{"formula": "near-interface V_Al, Si₃N₄ on the polar faces of Al₀.₂₅Ga₀.₇₅N", "case": "1.4 Å into the Al0.25Ga0.75N from interface 2, the N face, (000-1), of Al0.25Ga0.75N against Si3N4, at a site bonded to 4 N", "xc": "HSE06 hybrid DFT", "remark": "one site in one model", "M_tot (spin) for charge state +2 [μ_B]": 1, "shortest N-N distance across the vacancy in charge state +2 [Å]": 1.35, "Hirshfeld spin population of the most spin-polarized atom, N, charge state +2 [μ_B]": 0.47}
{"formula": "interstitial H near the interface of GeO2 on Ge(110)", "case": "1.8 Å into the amorphous GeO2 from interface 2, bonded to 1 O at charge +1, bonded to 1 O at charge -1", "xc": "HSE06 hybrid DFT", "remark": "one site in one model; the H stays a proton, with its electrons on the stack's own atoms", "M_tot (spin) for charge state 0 [μ_B]": 1, "H–O bond length, the shortest bond of the H atom, in charge state 0 [Å]": 0.974, "partial charge of the hydrogen atom from intrinsic atomic orbitals, charge state 0 [e]": 0.39, "Hirshfeld spin population of the most spin-polarized atom, Ge, charge state 0 [μ_B]": 0.40}
{"formula": "Si dangling bond (backed by two C and one N) with Sb substituted for the Si, near the interface of nitrided SiO2 on 4H-SiC(11-20)", "case": "0.7 Å into the 4H-SiC from interface 2", "xc": "HSE06 hybrid DFT", "remark": "one site in one model", "M_tot (spin) for charge state -1 [μ_B]": 1, "Sb–N bond length, the shortest bond of the Sb atom, in charge state -1 [Å]": 2.119, "partial charge of the antimony atom from intrinsic atomic orbitals, charge state -1 [e]": 0.66, "Hirshfeld spin population of the most spin-polarized atom, Sb, charge state -1 [μ_B]": 0.44}
{"formula": "one Br atom on free-standing graphene with a four-atom hole (one C and its three neighbours) whose 6 rim atoms each carry one H", "case": "at the transition state for passing through", "xc": "r2SCAN+rVV10", "net magnetic moment [μ_B]": 1}
{"formula": "V_O–H complex near the m-HfO₂(001)/a-SiO₂ interface", "case": "0.6 Å into the amorphous SiO2 from interface 1", "xc": "HSE06 hybrid DFT", "remark": "one site in one model; the passivant doesn't stay bonded at the defect", "M_tot (spin) for charge state +3 [μ_B]": 0.00, "H–O bond length, the shortest bond of the H atom, in charge state +3 [Å]": 1.001, "partial charge of the hydrogen atom from intrinsic atomic orbitals, charge state +3 [e]": 0.41}
{"formula": "interstitial H atom near the interface of Si₃N₄ with GaN(1-100)", "case": "5.8 Å into the GaN from interface 2, bonded to 1 Ga + 1 N at charge +1, bonded to 3 Ga at charge -1", "xc": "HSE06 hybrid DFT", "remark": "one site in one model", "M_tot (spin) for charge state -1 [μ_B]": 0.00, "H–Ga bond length, the shortest bond of the H atom, in charge state -1 [Å]": 1.824, "partial charge of the hydrogen atom from intrinsic atomic orbitals, charge state -1 [e]": -0.25}
{"formula": "near-interface In vacancy at Al₂O₃ on cation-terminated In₀.₅Ga₀.₅As(001)", "case": "9.3 Å into the In0.5Ga0.5As from interface 2, the lower cation-terminated (001) face of In0.5Ga0.5As against Al2O3, at a site bonded to 4 As", "xc": "HSE06 hybrid DFT", "remark": "one site in one model; the defect moves or rebonds away from this site", "M_tot (spin) for charge state 0 [μ_B]": 1, "shortest As-As distance across the vacancy in charge state 0 [Å]": 2.48, "Hirshfeld spin population of the most spin-polarized atom, Ga, charge state 0 [μ_B]": 0.21}
{"formula": "interstitial O near the interface of SiO₂ on Si₀.₇₅Ge₀.₂₅(001) strained to Si", "case": "1.9 Å into the amorphous SiO2 from interface 1, bonded to 1 Ge + 2 Si at charge +1, bonded to 2 Si at charge -2", "xc": "HSE06 hybrid DFT", "remark": "one site in one model", "M_tot (spin) for charge state 0 [μ_B]": 0.00, "O–Si bond length, the shortest bond of the O atom, in charge state 0 [Å]": 1.614, "partial charge of the oxygen atom from intrinsic atomic orbitals, charge state 0 [e]": -0.93}